Formula & Case & Method & Remark & Adsorption energy difference from the bare surface (positive if weaker) [eV] \\
\hline
MoOCl4 on Si-precovered (8.9 nm⁻²), Si-terminated Mo3Si(110) & 1.35 nm² cell & rev-vdW-DF2 & this method missed its lab check on clean surfaces; an adsorbed state may be short-lived; it may split as it lands; it binds differently on the clean surface & 1.49 \\
H2O adsorbed on Si-terminated IrSi(011) (axes b < a < c) precovered with 5.1 OH per nm² & 1.57 nm² cell & RPBE//rev-vdW-DF2 & the same calculation in rev-vdW-DF2 missed its lab check on clean surfaces; it binds differently on the clean surface & 0.14 \\
N2H4 adsorbed on Mo(110) precovered with 1.7 C6H6 per nm² & 1.75 nm² cell & RPBE//rev-vdW-DF2 & the same calculation in rev-vdW-DF2 missed its lab check on clean surfaces; the clean surface's cell may differ in width & 0.50 \\
Rh(acac)(cod) adsorbed on Rh(211) precovered with 4.5 Si per nm² & 1.78 nm² cell, acac: acetylacetonate, cod: 1,5-cyclooctadiene & RPBE//rev-vdW-DF2 & the same calculation in rev-vdW-DF2 missed its lab check on clean surfaces; the clean surface was searched harder than the layer; it binds differently on the clean surface & -0.04 \\
CH2CH2OH adsorbed on Ru(0001) precovered with 1.3 cod per nm² & 1.59 nm² cell, cod: 1,5-cyclooctadiene & RPBE//rev-vdW-DF2 & the same calculation in rev-vdW-DF2 missed its lab check on clean surfaces; the clean surface's cell may differ in width & 0.28 \\
SiH3_ad on the Si termination of tetragonal WSi2(112) already bearing F adatoms at an areal density of 16.9 nm⁻² & 1.24 nm² cell & optB88-vdW//rev-vdW-DF2 & the same calculation in rev-vdW-DF2 missed its lab check on clean surfaces; the surface itself rearranges; the layer rearranges into a higher form than its reference, and a lower one may exist; an adsorbed state may be short-lived; the layer has a lower arrangement that the search missed; may include a further rebuilding of the surface & 1.08 \\
SiHI2 adsorbed on the Co/Si-terminated (100) surface of CoSi at an acetylacetonate precoverage of 2.6 nm⁻² & 1.56 nm² cell, acac: acetylacetonate & RPBE//rev-vdW-DF2 & the same calculation in rev-vdW-DF2 missed its lab check on clean surfaces; the clean surface's cell may differ in width & 1.46 \\
CO2 on CO/Ir(211) at a precoverage of 9.1 CO/nm² & 1.09 nm² cell & rev-vdW-DF2 & this method missed its lab check on clean surfaces; it binds differently on the clean surface & 0.44 \\
Al(C2H5)3 adsorbed on Al/Ni-terminated NiAl(110) precovered with 3.0 Me-amd per nm² & 1.64 nm² cell, Me-amd: N,N'-dimethylacetamidinate & rev-vdW-DF2 & this method missed its lab check on clean surfaces; the clean surface's cell may differ in width; it binds differently on the clean surface & 0.64 \\
SiH2Cl2 adsorbed on a Ni/Si-terminated NiSi(111) slab already carrying 1.3 iPr-amd per nm² & 1.54 nm² cell, iPr-amd: N,N'-diisopropylacetamidinate & optB88-vdW//rev-vdW-DF2 & the same calculation in rev-vdW-DF2 missed its lab check on clean surfaces; the clean surface's cell may differ in width & -0.19 \\
Al(C2H5)3/RuAl(100) (Al-terminated) with 2.5 EtCp/nm² preadsorbed & 1.61 nm² cell & rev-vdW-DF2 & this method missed its lab check on clean surfaces; the clean surface's cell may differ in width; it binds differently on the clean surface & 0.90 \\
SiH3SiH2SiH2/CoSi2(111) (Si-terminated) with 3.4 EtCp/nm² preadsorbed & 1.49 nm² cell & rev-vdW-DF2 & this method missed its lab check on clean surfaces; a pose with a barely broken bond is lower; an adsorbed state may be short-lived; the layer has a lower arrangement that the search missed; the clean surface was searched harder than the layer; the clean surface's cell may differ in width & 1.26 \\
Ti(C6H6)2 adsorbed on Si-terminated C54-TiSi2(111) precovered with 3.9 N(CH3)2 per nm² & 1.82 nm² cell & rev-vdW-DF2 & this method missed its lab check on clean surfaces; it binds differently on the clean surface & 0.53 \\